Simulation summary

Formula	Case	Theory	Remark	Core-level C 1s binding-energy shift relative to C bonded to 3 H and N in gaseous Hf(NMe2)4, a mean over 8 such atoms [eV]	Initial-state component of the C 1s core-level shift (CLS) with respect to C bonded to 3 H and N in the free Hf(NMe2)4 molecule, averaged over the 8 such atoms [eV]	ΔEFS(C 1s) vs. ⟨C(3 H, N)⟩ over 8 atoms in Hf(NMe2)4(g) [eV]
bare β-Si3N4 (10-10) surface	C atom (bonded to 3 H and N; one of 8 alike) of intact adsorbed Hf(NMe2)4, coverage 0.76 per nm²	r²SCAN ΔSCF on r²SCAN+rVV10 geometries	not checked against measurements; at best metastable, as a reacted form is lower; a bond of the surface opens	1.68	2.53	-0.85